reaction N2H4* → 2 NH2* on Ru(0001) precovered with 1.3 PhEt per nm², 1.59 nm² cell, PhEt: ethylbenzene by rev-vdW-DF2 (remark: this method missed its lab check on clean surfaces' barriers; any barrier to entering the layer is left out) => energy of the transition state relative to the gas-phase reactant -1.04 eV
Mo5Si3 (I4/mcm), (110) surface, outer planes as cut: Si/Mo2/Si2/Mo2 at depths of 0.0/0.1/1.1/2.1 Å, axes: 9.7 × 9.7 × 4.9 Å by RPBE//rev-vdW-DF2 (remark: not checked against measurements) => surface energy (at mid-range chemical potentials) 2.40 J/m²
amorphous phase of InGaZnO₄ (270 K/ps quench), O atom (bonded to 2 In, 1 Ga and 1 Zn; 3.68 Å from the defect) at an O vacancy (charge +2; the missing O was bonded to 1 In and 2 Ga; nearest metals Ga at 1.6 Å, Ga at 2.1 Å, In at 2.3 Å, In at 3.3 Å and Zn at 3.6 Å) by r²SCAN (remark: not checked against measurements; a learned potential made the glass; includes a lasting rearrangement of the glass; without the cell's charged background, about 0.2 eV higher per unit of positive charge; with the core hole its sign may differ) => initial-state O 1s binding-energy shift (relative to its element's mean in the defect-free film) -0.30 eV, initial-state O 1s binding-energy shift (relative to the same atom without the defect) -0.36 eV
O vacancy near an interface of the HfO₂/SiO₂/Si(001) stack, 2.6 Å into the amorphous SiO2 from interface 3, the second interface of SiO2 with HfO2, at a site bonded to 1 Hf + 1 Si by HSE06 (remark: one site in one model; this method missed its lab check) => transition level above valence band of Si (+2/0) 0.34 eV, transition level below conduction band of Si (+2/0) 0.79 eV, transition level above valence band of amorphous HfO2 (+2/0) 3.56 eV, transition level below conduction band of amorphous HfO2 (+2/0) 2.00 eV, transition level above valence band of amorphous SiO2 (+2/0) 4.16 eV, transition level below conduction band of amorphous SiO2 (+2/0) 3.31 eV
gaseous MoH2F, name: fluorodihydridomolybdenum by binary-encounter-Bethe (BEB) theory on Hartree-Fock orbitals with an ωB97M-V threshold (remark: not checked against measurements; Hartree-Fock's electronic state may differ from DFT's) => electron-impact ionization rate coefficient (Maxwellian electrons, kT = 2 eV) 1.7e-16 m³/s, electron-impact ionization rate coefficient (Maxwellian electrons, kT = 3 eV) 1.4e-15 m³/s, electron-impact ionization rate coefficient (Maxwellian electrons, kT = 5 eV) 8.9e-15 m³/s, electron-impact ionization rate coefficient (Maxwellian electrons, kT = 10 eV) 4.6e-14 m³/s
the C54 TiSi2(001) / about 5 Å of melt-quenched TiN / C54 TiSi2(001) junction, the lowest in energy of 3 small samples, listed from the bottom up, close-packed rows parallel, with a the shortest axis and c the longest by LAK + Landauer transport (remark: the same calculation in r2SCAN missed its lab check on sharp joins of pure metals; a learned potential made the glass; the film has reacted with the leads) => specific resistance 4.25 fΩ m², mean electron reflection probability 69.7 %, Landauer conductance per area 0.1639 ×10¹⁵ S/m²
gaseous bis(cyclopentadienyl)dimethyltitanium (TiCp2Me2), C atom (bonded to 3 H and Ti; one of 2 alike), isolated molecule by PBEsol ΔSCF on r²SCAN+rVV10 geometries => core-level C 1s binding energy (from the vacuum level, calibrated to one measured line) 288.47 eV, core-level C 1s binding-energy shift (relative to C bonded to 4 H in gaseous CH4) -2.37 eV
reaction of Si(CH₃)₃(OSi(OH)₃) with H₂O₂ in water to form Si(CH₃)₃(OOH) and Si(OH)₄, 1 M undissociated species in pure water, implicit solvent only by ωB97M-V/SMD//B3LYP-D4 (remark: checked against only a few measurements) => Gibbs energy of reaction at 25 °C 18.1 kJ/mol, electronic energy of reaction 25.0 kJ/mol